We ran r2SCAN on the (011) surface of Pt5Ge (C2/m) and found that its E_vac − E_F is 5.29 eV.